At the r2SCAN level, TiCuAl (P4/nmm) shows a ρ of 5.303 g/cm^3, an average nearest-neighbor distance of 2.621 Å, a unit-cell edge length a of 2.844 Å, a c-axis lattice parameter of 10.72 Å and a ⟨d_NN⟩ (Ti site, 14-fold coordination) of 3.005 Å.
At the r2SCAN+D3(BJ) level, S4 Se2 Ti1 Zr1 (Pm, #6) shows a ρ of 4.282 g/cm^3, an average nearest-neighbor distance of 2.352 Å, a unit-cell edge length a of 5.147 Å, a lattice constant b of 3.570 Å, a c-axis lattice parameter of 9.043 Å and a lattice angle β of the conventional cell of 97.02 deg.
At the r2SCAN level, La3 O1 P2 (Immm, #71) shows a ρ of 5.677 g/cm^3, an average nearest-neighbor distance of 2.826 Å, a unit-cell edge length a of 4.058 Å, a lattice constant b of 5.866 Å, a c-axis lattice parameter of 12.16 Å and a ⟨d_NN⟩ (O site, 6-fold coordination) of 2.802 Å.
According to r2SCAN, intermetallic Au3Cu (Pmm2, #25) has a ρ of 16.71 g/cm^3, an average nearest-neighbor distance of 2.782 Å, a unit-cell edge length a of 2.930 Å, a lattice constant b of 4.632 Å, a c-axis lattice parameter of 4.793 Å and a ⟨d_NN⟩ (Cu site, 12-fold coordination) of 2.840 Å.
At the HSE06+D3 level, S3 Se1 Si2 (P-3m1, #164) shows a ρ of 3.339 g/cm^3, an average nearest-neighbor distance of 2.315 Å, a unit-cell edge length a of 6.611 Å, a c-axis lattice parameter of 6.080 Å, an average nearest-neighbor distance around S (CN = 3) of 2.299 Å and an average nearest-neighbor distance around Se (CN = 3) of 2.410 Å.
At the r2SCAN level, intermetallic IrSn2 (I4/mcm, #140) shows a ρ of 11.98 g/cm^3, an average nearest-neighbor distance of 2.815 Å, a unit-cell edge length a of 6.446 Å, a c-axis lattice parameter of 5.732 Å and a ⟨d_NN⟩ (Ir site, 10-fold coordination) of 2.825 Å.
At the r2SCAN level, Ge1 Na1 Sb1 (P3m1, #156) shows a ρ of 4.337 g/cm^3, an average nearest-neighbor distance of 2.850 Å, a unit-cell edge length a of 4.040 Å, a c-axis lattice parameter of 5.889 Å and a ⟨d_NN⟩ (Na site, 6-fold coordination) of 3.254 Å.
At the r2SCAN level, the tantalum titanium carbide Ta2Ti2C3 (R3m, #160) shows a ρ of 9.806 g/cm^3, an average nearest-neighbor distance of 2.142 Å, a unit-cell edge length a of 3.116 Å, a c-axis lattice parameter of 29.82 Å and a first-shell ⟨d⟩ at the Ti site of 2.168 Å.